Co₄Cu₅Pt (space group P3m1); DFT-r2SCAN; net magnetic moment: 0.7 μB/atom
MgCePt2P2 (space group P-3m1); DFT-PBEsol; formation energy: -1.0 eV/atom
FeSc₃S₆ (space group R3̄); DFT-r2SCAN; density: 3.070 g/cm³; mean distance to the nearest neighbour: 2.469 Å; lattice constant a: 10.61 Å; lattice constant c: 12.76 Å; mean distance from the S site to its 4 nearest neighbours: 2.557 Å
phi-In₂Ag, -0.75% strain applied along the [001] axis; DFT-r2SCAN (remark: doubtful: the k-mesh, or the interpolation on it, may be too coarse); energy relative to the unstrained cell: 0.390 meV/atom; uniaxial stress, positive in tension: -0.400 GPa
GaAlRh₂Ir₂Ca₄ (space group C2); PBEsol+DMFT; largest lasting moment of a d shell in the paramagnet: 0.000 μB; largest instantaneous moment of a d shell: 1.044 μB; mass enhancement of the quasiparticles: 1.030
AlMn₂TaB₄ (space group Pmmm); DFT-PBEsol; formation energy: -0.6 eV/atom
CoYCa (space group Cmcm), ferromagnetic; DFT-PBEsol; density of states within about 0.4 eV of the Fermi level: 1.205 states/eV per atom; spin polarisation near the Fermi level: -10.91 %; largest spin moment on one atom: 0.268 μB
Bi3AsTe6 (space group R3m); r2SCAN+rVV10; volume: 33 Å³/atom
MgPd3Cu2 (space group P-3m1); DFT-HSE06; density of states within about 0.2 eV of the Fermi level: 0.162 states/eV per atom
ZrTiPd2Si4 (space group Pm); DFT (LDA); density of states within about 0.2 eV of the Fermi level: 0.428 states/eV per atom
GaPtTi₄ (space group I422), (110) in-plane biaxial strain of +0.8%; DFT-PBEsol; volume: 16 Å³/atom
ordered Ta₀.₅Nb₀.₅N (space group Pmm2), Pmm2-ordered, unlike-pair fraction 25%; DFT-PBEsol; formation energy: -1.4 eV/atom